At the r2SCAN meta-GGA level, ZrSi64 (P-43m) shows a mean Bader basin volume V_Bader of Zr of 14.8 Å³ and a mean Bader basin volume V_Bader of Si of 20.2 Å³.

According to r2SCAN+rVV10, LiBa2Ag3Sb4 (P-4m2) has an average interband ε₂ between 800 and 2500 nm of 9.9.